First-principles data

With transition-state theory on rev-vdW-DF2//r²SCAN+rVV10, we obtain for the reaction O-[C3H9Si]* + HfCl4 → O-HfCl3* + [C3H9Si]Cl at a full inhibitor layer of (dimethylamino)trimethylsilane (bound by SiMe3(NMe2) + H* → SiC3H9* + C2H7N; 2.8 per nm²), less one molecule per cell, on a-SiO<sub>2</sub> with an OH site density of 4.1 sites/nm² (1.45 nm² surface unit cell, gas-phase pressure of 10 Pa) (remark: not checked against measurements; one patch of a glass that a learned potential made; the slab has a lower form; with estimated vibrations) a common logarithm of the net per-site reaction rate in s⁻¹ at 150 °C, competition from other reactions ignored of -11.2, a common logarithm of the net per-site reaction rate in s⁻¹ at 250 °C, competition from other reactions ignored of -9.1 and a common logarithm of the net per-site reaction rate in s⁻¹ at 350 °C, competition from other reactions ignored of -7.7.

With transition-state theory on r²SCAN+rVV10, we obtain for the reaction O-H* + HfCl4 → O-HfCl3* + HCl at a full inhibitor layer of butylphosphonic acid (bound by BuPO3H2 + OH* → PC4H10O3* + H2O; 5.4 per nm²), less one molecule per cell, on a-Al<sub>2</sub>O<sub>3</sub> with an OH site density of 7.2 sites/nm² (1.11 nm² surface unit cell, gas-phase pressure of 10 Pa) (remark: not checked against measurements; from a constrained structure, not a true saddle; one patch of a glass that a learned potential made; the products lie above the transition state; the reference layer relaxed to a lower form; the slab has a lower form; the top may be a constrained point on the way into the layer; with estimated vibrations) a common logarithm of the net per-site reaction rate in s⁻¹ at 150 °C, competition from other reactions ignored of -0.5, a common logarithm of the net per-site reaction rate in s⁻¹ at 250 °C, competition from other reactions ignored of -0.1 and a common logarithm of the net per-site reaction rate in s⁻¹ at 350 °C, competition from other reactions ignored of 0.1.

With transition-state theory on rev-vdW-DF2//r²SCAN+rVV10, we obtain for the reaction RuO4 → RuO3* + O* at a full inhibitor layer of pyridine (bound by pyridine → pyridine*; 2.5 per nm²) on Ru (0001), bare (1.57 nm² surface unit cell, gas-phase pressure of 10 Pa) (remark: not checked against measurements; an unconfirmed saddle; its electronic state is in doubt; other bonds change too; with estimated vibrations) a common logarithm of the net per-site reaction rate in s⁻¹ at 150 °C, competition from other reactions ignored of 4.3, a common logarithm of the net per-site reaction rate in s⁻¹ at 250 °C, competition from other reactions ignored of 4.2 and a common logarithm of the net per-site reaction rate in s⁻¹ at 350 °C, competition from other reactions ignored of 4.0.

With transition-state theory on HSE06-D3(BJ)//r²SCAN+rVV10, we obtain for the reaction Mo(CO)6 → MoC6O6(NH2)* (in which the surface's Si-N bond parts, with what it took from the surface in brackets) at a full inhibitor layer of butanal (bound by butanal → C4H8O*; 0.9 per nm²) on amorphous Si<sub>3</sub>N<sub>4</sub> with 4.3×10¹⁴ cm⁻² NH<sub>2</sub> and 4.3×10¹⁴ cm⁻² NH (1.16 nm² surface unit cell, gas-phase pressure of 10 Pa) (remark: not checked against measurements; from a constrained structure, not a true saddle; its edge-sharing tetrahedra may be unusually reactive; one patch of a glass that a learned potential made; the product can fall back, so it assumes a further step that takes 1 s; the slab has a lower form; with estimated vibrations) a common logarithm of the net per-site reaction rate in s⁻¹ at 150 °C, competition from other reactions ignored of -10.3, a common logarithm of the net per-site reaction rate in s⁻¹ at 250 °C, competition from other reactions ignored of -8.5 and a common logarithm of the net per-site reaction rate in s⁻¹ at 350 °C, competition from other reactions ignored of -8.4.

Calculations on the reaction Mo(NtBu)2(NMe2)2 → Mo(NtBu)2(NMe2)* + NMe2* (Mo(NtBu)2(NMe2)2 = bis(tert-butylimido)bis(dimethylamido)molybdenum) at a full inhibitor layer of butanal (bound by butanal → C4H7O* + ½ H2; 4.0 per nm²) on bare W(110) (1.48 nm² cell, gas at 10 Pa) with transition-state theory on optB88-vdW//r²SCAN+rVV10 (remark: not checked against measurements; a structure isn't fully relaxed; from a constrained structure, not a true saddle; the final products' energy is unknown; the inhibitors move aside, over an unknown barrier; with estimated vibrations) yield a common logarithm of the net per-site reaction rate in s⁻¹ at 150 °C, competition from other reactions ignored of -52.3, a common logarithm of the net per-site reaction rate in s⁻¹ at 250 °C, competition from other reactions ignored of -43.6 and a common logarithm of the net per-site reaction rate in s⁻¹ at 350 °C, competition from other reactions ignored of -37.6.